DFT results

r2SCAN+rVV10 predicts that a Cl atom (bonded to 3 W of the surface) of reacted AlMe2Cl (split into C2H6Al (on W) and Cl (on W)) on bare W(110) (coverage 0.88 per nm²) (remark: other products may be lower) has a shortest Cl(adsorbate)–W(surface) bond length of 2.50 angstrom, a d_max(Cl–W_surf) of 2.57 angstrom and a Δz above the uppermost heavy atom of the adsorbate-free surface of 1.9 angstrom.